Simulation summary

Within PBEsol, ordered MnFe2Mg0.5Zn0.5N (No. 139) is found to have an energy of mixing from MnFe2ZnN and MnFe2MgN in the P4/mmm structure of 4.241 meV/atom, a Poisson's ratio (Hill average) of 0.273, a longitudinal speed of sound in a polycrystal of 7.093 km/s, a transverse speed of sound in a polycrystal of 3.965 km/s and an elastic Debye temperature of 602.0 K.